Within r²SCAN, a (010)-oriented surface of ordered CdS<sub>0.75</sub>Se<sub>0.25</sub> (C2/m) (3.9 Å thick layer) is found to have a nearest-neighbor distance averaged over all atoms of 2.507 Å, an extent of the slab's atomic coordinates along the surface normal of 2.851 Å and a shortest interatomic distance of 2.493 Å.

A (110)-oriented surface of LaYRuPd (F-43m) (4.9 Å thick layer) was studied in r²SCAN, where its nearest-neighbor distance averaged over all atoms equals 2.658 Å, its extent of the slab's atomic coordinates along the surface normal equals 2.926 Å and its shortest interatomic distance equals 2.498 Å.

Within PBEsol, a (001) film of LaSi (about 12 Å thick, with zirconium in place of the outermost lanthanum) is found to have a nearest-neighbor distance averaged over all atoms of 2.744 Å, a vertical distance between the top and bottom atoms of 9.845 Å and a minimum distance d<sub>min</sub> from a substitution site to any atom in the rest of the slab of 2.752 Å.

Within HSE06+D3, a sheet of ZrSn<sub>2</sub>S<sub>6</sub> (P-31m) (1 layer thick) is found to have a nearest-neighbor distance averaged over all atoms of 2.561 Å, a vertical distance between the top and bottom atoms of 2.906 Å and an a-axis length of 6.350 Å.

Within r²SCAN, a (100)-oriented surface of Ta<sub>3</sub>Mo (I4/mmm) (4.6 Å thick layer) is found to have a nearest-neighbor distance averaged over all atoms of 2.649 Å, an extent of the slab's atomic coordinates along the surface normal of 2.411 Å and a shortest interatomic distance of 2.594 Å.

A (100)-oriented surface of KNaLaNbO<sub>5</sub> (P4/nmm) (5.8 Å thick layer) was studied in HSE06, where its nearest-neighbor distance averaged over all atoms equals 2.079 Å, its extent of the slab's atomic coordinates along the surface normal equals 4.707 Å and its shortest interatomic distance equals 1.813 Å.

A (10-10)-oriented surface of Mn<sub>2</sub>Ga<sub>2</sub>Sn (P-3m1) (3.8 Å thick layer) was studied in r²SCAN, where its nearest-neighbor distance averaged over all atoms equals 2.596 Å, its extent of the slab's atomic coordinates along the surface normal equals 2.821 Å and its shortest interatomic distance equals 2.561 Å.

Within r2SCAN+D3(BJ), a sheet of BaBi2O4 (C2/m) (2 layers) is found to have a nearest-neighbor distance averaged over all atoms of 2.147 Å, a vertical distance between the top and bottom atoms of 16.87 Å and an average interlayer spacing of 9.819 Å.